With DFT-HSE06, we obtain for a BiN2Sc4Sn(11-20) slab (P-6m2, No. 187) (6.6 Å slab) a density of states within about 0.2 eV of the Fermi level of 0.523 states/eV per atom.